Relaxed structures from a DFT study of these cases:
- a layer of atomic H on the Mo/Si-terminated tetragonal MoSi2(110) surface; 9.3 H atoms/nm²
- subsurface interstitial H under the Mo/Si-terminated tetragonal MoSi2(110) surface
- inward diffusion of H at the Mo/Si-terminated tetragonal MoSi2(110) surface
- outward diffusion of H at the Mo/Si-terminated tetragonal MoSi2(110) surface
- the transition state for diffusion of H into the Mo/Si-terminated tetragonal MoSi2(110) surface

They can include metastable forms, forms that only their symmetry keeps from distorting, and reference structures, such as a clean host or a free molecule. Many lattices were held, and may come from another functional. Learned potentials proposed many of the starting structures, and made any amorphous part.

A slab (5 H, 18 Mo and 36 Si atoms), relaxed in rev-vdW-DF2 with the first 18 atoms held:
59
Lattice="7.8727 0 0 -3.9298 6.8142 0 0 0 24.9" pbc="T T F"
Si -0.647 1.121 5.5
Mo 1.969 1.136 5.5
Si 4.585 1.15 5.5
Mo -1.965 3.407 5.5
Si 0.651 3.421 5.5
Si 3.292 3.393 5.5
Si -3.283 5.693 5.5
Si -0.642 5.664 5.5
Mo 1.974 5.678 5.5
Mo 0 0 7.773
Si 2.616 0.014 7.773
Si -1.318 2.286 7.773
Si 1.322 2.257 7.773
Mo 3.938 2.271 7.773
Si -2.612 4.529 7.773
Mo 0.004 4.543 7.773
Si 2.62 4.557 7.773
Si 1.327 6.8 7.773
Mo 1.969 1.136 10.034
Si 4.586 1.148 10.049
Mo -1.965 3.407 10.034
Si 0.652 3.419 10.049
Si 3.291 3.394 10.049
Si -0.643 5.664 10.05
Mo 1.974 5.677 10.034
Si 4.589 5.692 10.048
Si -0.648 1.123 10.051
Mo 0 0.002 12.304
Si 2.617 0.018 12.313
Si -1.316 2.285 12.324
Si 1.319 2.26 12.33
Mo 3.937 2.269 12.305
Mo 0.006 4.544 12.304
Si 5.259 4.53 12.317
Si 2.618 4.552 12.326
Si 1.329 6.801 12.324
Mo 1.973 1.129 14.579
Si 7.216 1.131 14.61
Si 4.603 1.159 14.606
Mo -1.962 3.413 14.558
Si 0.664 3.414 14.63
Si 3.295 3.39 14.604
Si -0.717 5.645 14.564
Mo 1.992 5.673 14.567
Si 4.577 5.687 14.613
H 0.691 5.986 15.868
Mo 7.825 0.015 16.8
Mo 4.009 2.249 16.807
Mo 0 4.554 16.81
Si 1.379 2.219 16.939
Si -1.276 2.349 16.877
Si 2.707 4.512 16.883
Si 5.235 4.553 16.878
Si 2.547 0.078 16.951
Si 5.345 0.112 17.19
H -0.732 3.65 18.184
H 0.782 5.597 18.151
H 4.302 2.293 18.542
H 3.67 6.776 18.546

A slab (5 H, 18 Mo and 36 Si atoms), relaxed in rev-vdW-DF2 with the first 18 atoms held:
59
Lattice="7.8727 0 0 -3.9298 6.8142 0 0 0 24.9" pbc="T T F"
Si -0.647 1.121 5.5
Mo 1.969 1.136 5.5
Si 4.585 1.15 5.5
Mo -1.965 3.407 5.5
Si 0.651 3.421 5.5
Si 3.292 3.393 5.5
Si -3.283 5.693 5.5
Si -0.642 5.664 5.5
Mo 1.974 5.678 5.5
Mo 0 0 7.773
Si 2.616 0.014 7.773
Si -1.318 2.286 7.773
Si 1.322 2.257 7.773
Mo 3.938 2.271 7.773
Si -2.612 4.529 7.773
Mo 0.004 4.543 7.773
Si 2.62 4.557 7.773
Si 1.327 6.8 7.773
Si -0.643 1.127 10.045
Mo 1.969 1.136 10.039
Si 4.575 1.155 10.03
Mo -1.966 3.408 10.039
Si 0.655 3.42 10.048
Si -0.645 5.665 10.048
Mo 1.974 5.678 10.04
Si 3.292 3.393 10.053
Si -3.282 5.691 10.051
Si 5.32 0.06 12.245
Si 2.596 0.017 12.317
Mo 7.87 0.001 12.313
Si -1.305 2.305 12.341
Si 1.324 2.258 12.34
Mo 3.942 2.261 12.313
Si -2.613 4.529 12.337
Mo 0.002 4.531 12.297
Si 2.629 4.544 12.328
H 0.474 5.853 13.502
Mo 1.967 1.126 14.592
Si 7.212 1.131 14.629
Si 4.594 1.162 14.648
Si 3.284 3.39 14.63
Mo 5.903 3.413 14.578
Mo 1.966 5.671 14.575
Si 4.555 5.682 14.613
Si 0.648 3.402 14.657
Si -0.772 5.669 14.791
Mo 7.807 0.006 16.806
Mo 3.977 2.272 16.821
Mo 0.004 4.539 16.837
Si 1.35 2.212 16.934
Si -1.323 2.309 16.946
Si 2.643 4.542 16.905
Si 5.203 4.557 16.901
Si 1.307 6.769 16.938
Si 2.551 0.091 17.018
H -0.788 3.584 18.176
H 0.741 5.429 18.223
H 3.611 6.805 18.542
H 4.267 2.357 18.552
